{"formula": "(100) Cs2PbF2Cl2 surface", "sg": "I4/mmm, tetragonal", "case": "d_slab = 4.9 Å", "xc": "N12-SX", "remark": "doubtful: it includes the strain energy of another functional's geometry", "surface energy per unit area [J/m^2]": 0.14}
{"formula": "(010) Sc4GaN5 surface", "sg": "Immm, orthorhombic", "case": "d_slab = 8.9 Å", "xc": "DFT (LDA)", "remark": "doubtful: it includes the strain energy of another functional's geometry", "surface energy per unit area [J/m^2]": 1.48}
{"formula": "(100) CsNa2TaS4 surface", "sg": "I-42m, tetragonal", "case": "d_slab = 7.2 Å", "xc": "DFT-r2SCAN", "surface energy per unit area [J/m^2]": 0.22}
{"formula": "(101) CaFeC surface", "sg": "P4/nmm, tetragonal", "case": "d_slab = 12.6 Å", "xc": "DFT-HSE06", "remark": "doubtful: it includes the strain energy of another functional's geometry", "surface energy per unit area [J/m^2]": 1.33}
{"formula": "SrZrPI", "sg": "R3m", "case": "(11-20) surface, 4.0 Å film", "xc": "DFT-r2SCAN", "surface energy per unit area [J/m^2]": 0.69}
{"formula": "(110) MgYSc4 surface", "sg": "P4/mmm, tetragonal", "case": "d_slab = 9.4 Å", "xc": "HSE03", "remark": "doubtful: it includes the strain energy of another functional's geometry", "surface energy per unit area [J/m^2]": 1.05}
{"formula": "(10-10) TiCoAl surface", "sg": "P6_3/mmc, hexagonal", "case": "d_slab = 7.2 Å", "xc": "DFT-PBEsol", "surface energy per unit area [J/m^2]": 2.52}
{"formula": "Ba4AsP", "sg": "P4/mmm", "case": "(101) surface, 8.8 Å film", "xc": "DFT-HSE06", "remark": "doubtful: it includes the strain energy of another functional's geometry", "surface energy per unit area [J/m^2]": 0.33}
{"formula": "(110) Ti2WAl surface", "sg": "P4/mmm, tetragonal", "case": "d_slab = 6.8 Å", "xc": "r²SCAN+rVV10", "surface energy per unit area [J/m^2]": 2.66}
{"formula": "(10-10) Pd6Sn2Si surface", "sg": "P-62m, hexagonal", "case": "d_slab = 6.0 Å", "xc": "OFR2", "remark": "doubtful: it includes the strain energy of another functional's geometry", "surface energy per unit area [J/m^2]": 1.34}
{"formula": "PtN2", "sg": "Pa-3", "case": "(001) surface, 4.8 Å film", "xc": "PET-MAD-S 1.6 (machine-learned potential)", "remark": "doubtful: the cell's symmetry or starting geometry may have kept it from a lower structure", "surface energy per unit area [J/m^2]": -0.04}
{"formula": "(11-20) SrCa2Mg2Ga2 surface", "sg": "R-3m, rhombohedral", "case": "d_slab = 9.7 Å", "xc": "DFT-PBEsol", "surface energy per unit area [J/m^2]": 0.77}